Computed values

HfTaPt4 (Cmmm, No. 65) by PBEsol (remark: doubtful: the cell and its end members may not have kept one structure) => mixing energy relative to HfPt2 and TaPt2 in the I4/mmm structure -15.48 meV atom⁻¹